{"compound": "ordered In0.8Ga0.2As(11-20) surface", "space_group": "R3m", "system": "8.5 Å thin film", "method": "GGA-PBEsol", "IP [eV]": 4.94}
{"compound": "Mg", "space_group": "R-3m", "method": "GGA-PBEsol", "lattice parameter a [Å]": 3.166, "lattice constant c [Å]": 23.36, "crystallographic density Dx [g/cm3]": 1.791, "average nearest-neighbour interatomic distance [Å]": 3.166, "shortest nearest-neighbor distance [Å]": 3.166, "experiment": "Mg (hcp, P63/mmc): density 1.7 g/cm³ (293 K)"}
{"compound": "PtSiTi(0 1 0) surface", "space_group": "Pnma", "system": "9.4 Å thin film", "method": "PW91", "remark": "doubtful: it includes the strain energy of another functional's geometry", "surface formation energy [J/m²]": 2.19}
{"compound": "ordered Sn0.5Ge0.5O2", "space_group": "Cmmm", "system": "vanadium on the Sn site, 1/4 substitution", "method": "LDA", "remark": "doubtful: it includes the strain energy of another functional's geometry", "substitution energy [eV]": -2.35}
{"compound": "ordered Ni2Ge0.5Si0.5(0 1 0) surface", "space_group": "Pmn21", "system": "15.0 Å thin film", "method": "GGA-PBEsol", "average DOS within approximately ±0.2 eV of the Fermi level [states/eV per atom]": 0.580}
{"compound": "ordered Mo0.75W0.25Se3", "space_group": "P4", "method": "GFN1-xTB (tight binding)", "cell volume per atom [Å3/atom]": 26.5}
{"compound": "layered hexagonal AlN(10-10) surface", "system": "14.3 Å thin film", "method": "HSE06@PBE", "IP [eV]": 5.40, "experiment": "AlN (P63mc): ionisation energy 9.5 eV (air-exposed epitaxial film, unchanged after sputter and anneal, synchrotron ARUPS)"}
{"compound": "PdPt4Sr", "space_group": "P-6m2", "method": "GGA-PBEsol", "average DOS within approximately ±0.4 eV of the Fermi level [states/eV per atom]": 0.681, "E_mix (ref. SrPt5 and SrPd5, both P6/mmm) [meV atom⁻¹]": -29.42}
{"compound": "As2Se3", "space_group": "P21/c", "system": "2D form, 3 layers thick", "method": "PBE+D3(BJ)", "harmonic mean of the directional hole effective masses [mₑ]": 0.364}
{"compound": "AlAs2Ga2P", "space_group": "P3m1", "system": "neutral Ga-on-As antisite defect (Ga_As) (next to 4 Ga), 24-atom simulation cell, with respect to the elemental phases", "method": "PET-OMat-S (machine-learned potential)", "formation energy E_f [eV]": 1.85}
{"compound": "AuPb4Rh", "space_group": "I422", "method": "LDA", "calculated energy band gap [eV]": 0.00}
{"compound": "YScInN3", "space_group": "I4mm", "system": "(110) surface, 4.7 Å film", "method": "GGA-PBE", "remark": "doubtful: it includes the strain energy of another functional's geometry", "surface formation energy [J/m²]": 0.79}
{"compound": "hexagonal B2Re", "space_group": "P63/mmc", "method": "GGA-PBEsol", "heat of formation [eV/atom]": -0.46}
{"compound": "ordered CsI0.5Br0.5", "space_group": "I4/mmm", "system": "Se on the Br site (Se_Br), -0.8% biaxial strain in the (001) plane, 1/8 doping", "method": "GGA-PBEsol", "lattice parameter a [Å]": 6.165, "lattice constant c [Å]": 8.867, "average bond length at the dopant site (8 nearest neighbors) [Å]": 3.803, "relative change in volume per atom [%]": 0.421}
{"compound": "Bi2Ge2S5", "space_group": "Cm", "method": "mBJ", "harmonic mean of the directional hole effective masses [mₑ]": 0.513}
{"compound": "ordered HfTi0.5Zr1.5N2", "space_group": "Cm", "method": "PET-OMat-S (machine-learned potential)", "G_VRH [GPa]": 69.23, "polycrystalline Young's modulus (Hill) [GPa]": 183.8, "ω_max(Γ) of the simulation cell [cm^-1]": 527.3, "E_mix (ref. Hf3Zr3N4 and Ti3Zr3N4, both Cm) [meV atom⁻¹]": -9.316, "Poisson's ratio (Hill)": 0.327, "longitudinal wave velocity of the polycrystalline aggregate [km s⁻¹]": 5.551}
{"compound": "NaLiH8N6C6O8", "space_group": "P1", "method": "PBE+D3(BJ)", "average distance between Li and its 11 nearest neighbours [Å]": 2.484}
{"compound": "4H-CSi", "space_group": "P63mc", "system": "N on the C site (N_C) (site 2 of 2), 1/16 substitution", "method": "vdW-DF-C09", "calculated widest gap in the density of states around EF [eV]": 1.399, "calculated HOMO-LUMO gap [eV]": 0.000, "experiment": "undoped CSi (4H, P63mc): band gap 3.23 eV (300 K)"}
{"compound": "CuNa2O2(0 1 0) surface", "space_group": "Immm", "system": "9.1 Å thin film", "method": "GGA-PBE", "workfunction [eV]": 3.13}
{"compound": "Mo(1 1 0) surface", "space_group": "Im-3m", "system": "8.8 Å thin film", "method": "LDA", "average DOS within approximately ±0.2 eV of the Fermi level [states/eV per atom]": 0.944}
{"compound": "Hg4Te3Se", "space_group": "P-43m", "system": "neutral Se-on-Hg antisite, 32-atom cell", "method": "PBEsol+D3(BJ)", "calculated HOMO-LUMO gap [eV]": 0.033}
{"compound": "AlAs", "system": "(110) thin film, thickness of about 14 Å, with substitution of the outermost As by Sb", "method": "r²SCAN", "IP [eV]": 4.94}
{"compound": "C3La2", "space_group": "I-43d", "method": "GGA-PBEsol", "average DOS within approximately ±0.4 eV of the Fermi level [states/eV per atom]": 0.641}
{"compound": "AlCl3", "system": "neutral vacancy on the Cl sublattice (V_Cl) in a sheet, simulation box of 32 atoms", "method": "GGA-PBEsol", "CBM depth below vacuum [eV]": 3.75}